Simulation summary

iodine adatom on the (111) surface of copper by detailed balance with unit sticking on rev-vdW-DF2 (remark: this method missed its lab check on binding energies) => log10 of the desorption rate constant in s⁻¹ (200 °C) -16.1, log10 of the desorption rate constant in s⁻¹ (300 °C) -10.8, log10 of the desorption rate constant in s⁻¹ (400 °C) -7.2
bare TiN(100), reaction Mo(MeCp)(CO)2(NO) → Mo(MeCp)(CO)2* + NO* (Mo(MeCp)(CO)2(NO) = dicarbonyl(methylcyclopentadienyl)(nitrosyl)molybdenum), 1.16 nm² cell by optB88-vdW//r2SCAN+rVV10 (remark: r2SCAN+rVV10 missed its lab check on barriers; a structure isn't fully relaxed) => activation barrier (from the adsorbed state) 1.63 eV, transition-state energy (relative to the separated reactants) -0.95 eV
cubic cobalt disilicide (CoSi2) (Fm-3m, #225), Cu dopant on a Co site by LAK + defect scattering theory (remark: not checked against measurements) => residual resistivity in the dilute limit 1.87 μΩ cm per at.%
an O vacancy holding two H in amorphous In-Ga-Zn oxide (In:Ga:Zn = 1:1:4), 6 sampled sites that can trap electrons, Fermi level at the conduction band minimum by r2SCAN (remark: a learned potential made the glass; not checked against measurements) => share of sites whose stable charge is +2 100 %
W (110), bare, reaction Hf(NMe2)4 → C8H23HfN4* + H* (by C-H scission; Hf(NMe2)4 = tetrakis(dimethylamido)hafnium) at a full inhibitor layer of diethyl sulfide (bound by Et2S → C2H5S* + C2H5*; 2.7 per nm²), lateral cell area: 1.48 nm² by r2SCAN+rVV10 (remark: not checked against measurements; the inhibitors move aside, over an unknown barrier) => transition-state energy (relative to the separated reactants) 0.68 eV, activation barrier (from the adsorbed state) 1.44 eV, shift of the transition-state energy by the inhibitor (inhibited less uninhibited surface, each at its best site) 4.30 eV, reaction energy (from the separated reactants to the adsorbed products) -0.16 eV
rock-salt magnesium monoxide, S dopant on an O site, total spin moment of 1 μB in the +1 charge state and 0 μB in the 0 charge state by HISS => mass-weighted displacement ΔQ between the charge states (+1/0) 1.32 amu^½ Å, largest displacement of an atom between the charge states (+1/0) 0.13 Å
hydroxylated (0001) surface of α-Al2O3 (15.3 bridging OH per nm²) after OH-to-F exchange of 15.3 per nm², lateral cell area of 1.37 nm² by r2SCAN+rVV10 => mean Bader charge before the modification (surface Al bonded to 3 F of the added atoms) 2.60 e, mean Bader charge after the modification (surface Al bonded to 3 F of the added atoms) 2.62 e, mean length of the intact back bonds to O before the modification (surface Al bonded to 3 F of the added atoms) 1.909 Å, mean length of the intact back bonds to O after the modification (surface Al bonded to 3 F of the added atoms) 1.905 Å
gaseous SiMeCl3, name: trichloro(methyl)silane by ωB97X-D3(BJ) => Si-C distance 1.840 Å, Si-Cl distance (center to ligand) 2.035 Å, C-Si-Cl angle 111 degrees, Cl-Si-Cl angle 108 degrees
cubic dititanium carbide, r²SCAN geometry by r2SCAN + Boltzmann transport with a constant mean free path (remark: this method missed its lab check; the bands' parts of the mean Hall coefficient nearly cancel, so unequal scattering could change even its sign) => ordinary weak-field Hall coefficient at 295 K (negative if electron-like) 1.84 ×10⁻¹⁰ m³/C
OH on the bare palladium (111) surface, adsorbed without dissociation, 0.95/nm² by r2SCAN+rVV10 (remark: this method missed its lab check) => adsorption energy (negative if bound) -2.64 eV
dissociative electron attachment to gas-phase Ru(OAc)3 producing Ru(OAc)2⁻ and OAc by PBE0-D3(BJ)//ωB97X-D3(BJ) (remark: not checked against measurements) => thermochemical threshold energy at 0 K 2.19 eV
4H polytype of SiC (P6₃mc) with arsenic substituted for 6.25% of its carbon atoms (3.0×10²¹ dopants per cm³), periodic supercell, dopant charge state q = 0, h site next to 4 Si, undoped r2SCAN cell parameters, site point group 3m, SOC not included by HSE06 on r2SCAN geometries (remark: not checked against measurements; another form is close in energy, and other methods may prefer it; its carriers are neither clearly free nor bound; the valence band edge is ill-defined) => shift on doping of the lowest level into which the valence band edge splits -0.400 eV, spectral weight of the lowest level into which the valence band edge splits 50 %, shift on doping of the second-lowest level into which the valence band edge splits 0.781 eV, spectral weight of the second-lowest level into which the valence band edge splits 43 %
C–O bond scission in cyclo[CH(O)CHCHCHCH]* to give C5H5* and O* on Ru(10-15) by RPBE//rev-vdW-DF2 => activation barrier from the adsorbed reactant 0.41 eV
gas-phase reaction MoCl5 + Si(NH2)4 → Mo(NHSi(NH2)3)Cl4 + HCl, second reactant: a molecular model of an amino group; surface modeled: silicon nitride by transition-state theory with Eckart tunneling on PBE0-D3(BJ)//ωB97X-D3(BJ) (ωB97X-V for some structures) (remark: not checked against measurements; another of the model's groups binds in the highest saddle, which may lie too low; overstated, as the saddle lies below the reactants) => log10 of the rate constant in cm³ molecule⁻¹ s⁻¹ (100 °C, high-pressure limit) -13.2, log10 of the rate constant in cm³ molecule⁻¹ s⁻¹ (200 °C, high-pressure limit) -13.8, log10 of the rate constant in cm³ molecule⁻¹ s⁻¹ (300 °C, high-pressure limit) -14.2, log10 of the rate constant in cm³ molecule⁻¹ s⁻¹ (400 °C, high-pressure limit) -14.5
bare (0001)-oriented cobalt surface, surface Co atom (bonded to 9 Co, and to 2 C of the adsorbate; 0.1 Å above the adsorbate-free surface's top heavy atom) beside intact adsorbed hexafluorobutadiene, adsorbed at a surface density of 1.19 × 10¹⁴ per cm² by RPBE ΔSCF on r2SCAN+rVV10 geometries (remark: its lab check passed, but had no case like this; its calibration, in a metal, may not carry over; about the mean of a spin-split line) => core-level Co 2p3/2 binding energy (from the Fermi level, calibrated to one measured line) 778.45 eV
Si–N bond cleavage by aqueous HF2⁻ in the silicon nitride cluster model Si(NHSiH3)F2-NHSiH3, 3 additional explicit waters, etchant concentration 1 mol/L, associative mechanism, alternative to the lowest-energy path located by LC-ωPBE-D3(BJ)/SMD//B3LYP-D4 (remark: this method missed its lab check; ωB97M-V's Si-N barriers are far below those from measured etch rates) => Gibbs energy barrier at 25 °C (largest rise from the reactants or any minimum reached first) 35.4 kJ/mol
monoclinic tungstia (WO3) (P21/c, #14), Zr dopant on a W site by r2SCAN => unpaired electrons (charge +2) 0.0, unpaired electrons (charge +1) 1, unpaired electrons (charge 0) 0.0, unpaired electrons (charge -2) 0.0
acid dissociation [VO(O2)(H2O)4]⁺ ⇌ [VO(O2)(OH)(H2O)3] + H⁺ in water, ligand, in any protonation state: peroxide by DLPNO-CCSD(T)/CBS//B3LYP-D4 plus ωB97M-V/SMD solvation with no outer waters and a literature proton hydration energy (remark: the same calculation in ωB97M-V/SMD missed its lab check; the method's mean absolute error on like measurements is 4.4 log units) => pKa at 25 °C 4.3
amorphous Al2O3 between TaN(001) electrodes with 4.8 more O per nm², Al atom (bonded to 4 O at 1.74 to 1.79 Å; 3.6 Å into the amorphous Al2O3 from the electrode's outer plane) in a stack by LAK ΔSCF on r2SCAN geometries (remark: atoms' shifts narrowly missed their lab check; one small model of the interface; the stack has a lower, rebuilt form; the shift's zero is unsure by a few tenths of an eV; the frozen core made Al's shifts 12% off in test molecules) => core-level Al 2p binding-energy shift (relative to the mean line 3 to 5.5 Å from the metal in the amorphous Al2O3) -0.54 eV
gaseous ZrCp2Cl⁻, singlet, anion of: chlorobis(cyclopentadienyl)zirconium by B2GP-PLYP-D3(BJ)//ωB97X-D3(BJ) (remark: a ground state's spin is unsure) => electronic energy of the triplet relative to the singlet 0.18 eV
reaction NH2* + NH* → NH3* + N* on Mo/N-terminated β-Mo2N(001) by harmonic transition-state theory on optB88-vdW//rev-vdW-DF2 (remark: the same calculation in rev-vdW-DF2 missed its lab check on barriers; the program warned about an electronic state) => log10 of the backward rate constant in s⁻¹ (300 °C, per site at unit coverages) 5.3
4H-carborundum, Fe interstitial, total spin moment of 2 μB in the 0 charge state and 1 μB in the -1 charge state by r2SCAN + one-dimensional multiphonon theory with HSE06 coupling (remark: from an extrapolated curve; such values missed their lab check badly, and real capture can be far faster) => direct multiphonon capture cross-section at 300 K (electron capture at charge 0) 3.7e-15 cm²
m-Hf0.5Zr0.5O2 (space group P21/c) with substitutional Al at 12.5% and Ce at 6.25% of cation sites plus charge-compensating vacancies at 3.12% of O sites, 0 GPa, Hf13Zr13Al4Ce2O62 quasirandom supercell, single configuration by PBEsol (remark: not checked against measurements) => shortest edge of the pseudocubic cell 5.097 Å, middle edge of the pseudocubic cell 5.141 Å, longest edge of the pseudocubic cell 5.290 Å
adsorbed Rh cluster of 3 atoms on alpha-cristobalite SiO2 (101) having 4.9 Si-CH3 terminations per nm², minimum-energy configuration found, non-reacted with the surface by rev-vdW-DF2 (remark: the same calculation in r2SCAN+rVV10 missed its lab check; rests on an intact structure that is metastable against reacting with the surface) => energy per atom relative to the bulk metal 3.43 eV, binding energy per atom against free atoms (positive if bound) 2.68 eV